Ti2Ru3Ga (space group P-3m1, No. 164), neutral ruthenium vacancy (V_Ru) (next to 3 Ga and 5 Ti), 36-atom supercell
functional: r²SCAN
mean outward shift of the defect site's first shell of neighbours: -0.047 Å
largest shift of a host atom: 0.070 Å

MgIn2GeO6 (space group R3, No. 146), sulfur dopant on an oxygen site (S_O) (site 2 of 2), 1 in every 24 substituted
functional: HISS
calculated widest gap near the Fermi level: 3.991 eV
calculated gap between filled and empty levels: 3.991 eV